Computed values

r2SCAN predicts that a magnesium dopant on a bismuth site (MgBi) in BiCoAsO₅ [No. 2] (1 in 4) has a lattice constant a of 5.199 Å, a lattice constant b of 6.750 Å, a lattice constant c of 6.768 Å, a mean distance from the doped site to its 5 nearest neighbours of 2.069 Å and a change in volume per atom of -3.051 %.

r2SCAN predicts that the (110) face of intermetallic Ta₅Ru₃ [No. 123] (11.2 Å film) has a mean distance to the nearest neighbour of 2.652 Å, a distance between the film's outermost nuclei of 9.154 Å and a shortest distance between two atoms of 2.526 Å.

TM gives a niobium dopant on a titanium site (NbTi) in hafnium titanium sulfide (Hf₄TiS₁₀) [No. 164] (1 in 4) (remark: doubtful: it includes the strain energy of another functional's geometry) a substitution energy of 1.00 eV.

PBEsol predicts that NaAgTa2N4 [I-4] has a density of 7.686 g/cm³, a mean distance to the nearest neighbour of 2.046 Å, a lattice constant a of 5.102 Å, a lattice constant c of 9.109 Å, a mean distance from Na to its 4 nearest neighbours of 2.383 Å and a mean distance from Ag to its 4 nearest neighbours of 2.345 Å.

HSE06 predicts that a chromium dopant on a manganese site (CrMn) in lanthanum manganese fluoride (LaMnF₅) [No. 15] (1 in 4) (remark: not the ground state) has a calculated widest gap near the Fermi level of 3.685 eV, a calculated gap between filled and empty levels of 3.685 eV, a net spin moment of the cell of 19 μB and a largest spin moment on one atom of 4.411 μB.

PBEsol gives a neutral silver vacancy defect (VAg) (site 2 of 3) in intermetallic LaAg₆Al₆ [No. 12] (26-atom cell) a density of states within about 0.4 eV of the Fermi level of 0.342 states/eV per atom.

PBEsol gives a neutral platinum-on-nickel antisite defect (PtNi) in intermetallic MgPt₂Ni [No. 123] (32-atom cell, from the pure elements) a formation energy of -0.30 eV.

PBEsol gives the (101̄0) face of platinum aluminum silicide (PtAl₄Si) [No. 166] (7.3 Å film) a calculated band gap of 0.00 eV.

TASK gives the (110) surface of Y3Au2Zn3 [Cmcm] (8.1 Å film) a density of states within about 0.2 eV of the Fermi level of 0.668 states/eV per atom.

r2SCAN+SOC gives the (001) face of intermetallic Mg₅Pt₆Al [No. 71] (18.7 Å film) a work function of 4.17 eV.

r2SCAN+rVV10 predicts that Pb substituting for Tl (site 1 of 2) in Tl6SBr4 [P4/mnc] (1 in 24) has a calculated widest gap near the Fermi level of 1.794 eV and a calculated gap between filled and empty levels of 0.000 eV.

SCAN gives hafnium niobium boride (HfNb₅B₄) [No. 83] (remark: doubtful: it includes the strain energy of another functional's geometry) an energy of mixing from Nb3B2 and Hf3B2 in the P4/mbm structure of 4.397 meV/atom.

HSE06 gives a selenium dopant on an arsenic site (SeAs) (site 3 of 3) in In₈P₄As₃Sb [No. 156] (1 in 9) a substitution energy of 0.25 eV.

r2SCAN gives the (100) surface of Y2Sb [I4/mmm] (4.4 Å film) a mean distance to the nearest neighbour of 3.138 Å, a distance between the film's outermost nuclei of 3.131 Å and a shortest distance between two atoms of 3.093 Å.

PBEsol predicts that intermetallic PtCo₂CuAl₄ [No. 139] has a volume of 12.5 Å³ per atom.

PET-OMAD-S (machine-learned potential) gives intermetallic Zr₆MoRh [No. 139] (remark: without LO-TO splitting) a highest zone-center phonon frequency of 193 cm⁻¹.

PET-OMat-S (machine-learned potential) gives AgSn2Bi [Cmcm] a volume of 26.6 Å³ per atom.

r2SCAN gives the (110) face of intermetallic Sc₄Zr [No. 87] (15.2 Å film) a work function of 2.95 eV.

LDA predicts that S substituting for Se (site 1 of 4) in KSb2Se4 [P-1] (1 in 16) (remark: doubtful: it includes the strain energy of another functional's geometry) has a substitution energy of -0.21 eV.

r2SCAN predicts that the (001) face of yttrium cobalt germanide (YCoGe₂) [No. 63] (4.1 Å film) (remark: doubtful: it includes the strain energy of another functional's geometry) has a surface energy of 1.25 J/m².

r2SCAN+SOC gives a neutral sulfur-on-carbon antisite defect (SC) in InZr₄C₂S [No. 187] (32-atom cell) a density of states within about 0.4 eV of the Fermi level of 0.273 states/eV per atom.

PBEsol gives the (112̄0) face of cesium copper antimonide (Cs₅CuSb₂) [No. 166] (15.9 Å film) a surface energy of 0.25 J/m².

PBEsol gives a neutral gold-on-zinc antisite defect (AuZn) (next to 8 Au, 1 Ge and 5 Zn) in gold zinc germanide (Au₅Zn₄Ge) [No. 123] (40-atom cell) a density of states within about 0.4 eV of the Fermi level of 0.242 states/eV per atom.

r2SCAN+D3(BJ) predicts that Sb₄As₂Te₃S [No. 8] has a density of states within about 0.4 eV of the Fermi level of 0.110 states/eV per atom and an energy of mixing from Sb2AsS2 and Sb2AsTe2 in the C2/m structure of 10.74 meV/atom.

PET-OMat-S (machine-learned potential) predicts that intermetallic CaSn₂Bi₂ [No. 166] has a shear modulus (Hill average) of 18.78 GPa, a Young's modulus (Hill average) of 47.46 GPa, an elastic constant C11 of 65.83 GPa, an elastic constant C12 of 20.66 GPa, an elastic constant C13 of 23.70 GPa and an elastic constant C33 of 40.42 GPa.

PBEsol gives Sn substituting for Si in Fe13Si2 [P-1] (1 in 4) (remark: doubtful: it relaxed to a cell whose proportions differ from the given one's by over 8%) a density of states within about 0.4 eV of the Fermi level of 0.867 states/eV per atom, a spin polarisation near the Fermi level of 16.11 %, a net spin moment of the cell of 51.46 μB and a largest spin moment on one atom of 2.366 μB.

HSE06 gives P substituting for Si (site 1 of 4) in Ge2Si [Pmm2] (1 in 16) (remark: doubtful: it includes the strain energy of another functional's geometry) a substitution energy of 0.75 eV.

PET-OMat-S (machine-learned potential) predicts that Sc2HfZrIr2Co2 [P-4m2] has an energy of mixing from ScHfIrCo and ScZrIrCo in the F-43m structure of 0.367 meV/atom.

LDA gives Cd₂Ag₄SiGeS₈ [No. 6] a formation energy of -0.47 eV per atom.

HSE03 gives the (101̄0) face of intermetallic Mg₄AuZn₃ [No. 166] (5.3 Å film) (remark: doubtful: it includes the strain energy of another functional's geometry) a surface energy of 0.74 J/m².

r2SCAN gives the (112̄0) face of Y₂C electride [No. 166] (5.3 Å film) a density of states within about 0.2 eV of the Fermi level of 0.924 states/eV per atom.

r2SCAN predicts that potassium sodium chromium oxide (KNa₂CrO₄) [No. 121] has a net magnetic moment of 0.12 μB per atom.